KNpN2 [C2/m, no. 12], at 600 K / r2SCAN / phononic part of the thermal conductivity for heat flow along the crystallographic a axis: 6.4 W m⁻¹ K⁻¹ / lattice thermal conductivity along [010]: 4.3 W m⁻¹ K⁻¹ / κ_lat (c axis): 2.2 W m⁻¹ K⁻¹
CuScHfS4 [Imma, no. 74] / r2SCAN + spin-orbit coupling (remark: The undoped crystal's own electrons and holes change the coefficient by 10 μV/K or more up to 10¹⁸ per cm³ at 300 K, up to 10¹⁹ at 600 K and up to 10²⁰ at 900 K, and the second set's often at heavier doping and lower temperature too. Those values, of which some even have their sign reversed, hang on the gap, and on giving electrons and holes the same relaxation time. r2SCAN usually makes a gap too narrow. HSE06 gives these bands a gap of 0.89 eV) / undoped thermopower S at 300 K with relaxation time inversely proportional to the DOS: -314 μV K⁻¹ / undoped thermopower S at 600 K with relaxation time inversely proportional to the DOS: -176 μV K⁻¹ / undoped thermopower S at 900 K with relaxation time inversely proportional to the DOS: -129 μV K⁻¹